Computed values

We ran LDA on Sb3Sr (space group C2/m, #12) (remark: doubtful: it includes the strain energy of another functional's geometry) and found that its formation energy is -0.42 eV per atom.
We ran LDA on MoRuTaV (space group P4mm, #99) and found that its formation energy is -0.25 eV per atom.
When ZrGa2Al (space group P4/mmm) is calculated with PBEsol, the formation energy is -0.51 eV per atom.
We ran LAK on Bi2O4Sr (space group C2/m, #12) (remark: doubtful: it includes the strain energy of another functional's geometry) and found that its formation energy is -1.89 eV per atom.
We ran r2SCAN+SOC on IrNbTa2 (space group Fm-3m, #225) and found that its formation energy is -0.46 eV per atom.
We ran PBEsol on AgHg2InS2Se2 (space group Cm, #8) and found that its formation energy is -0.28 eV per atom.
We ran LDA on NbV3C4 (space group Pm-3m) and found that its formation energy is -0.49 eV per atom.
When YPt4CuGa2 (space group P4/mmm) is calculated with HSE06 (remark: doubtful: it includes the strain energy of another functional's geometry), the formation energy is -0.78 eV per atom.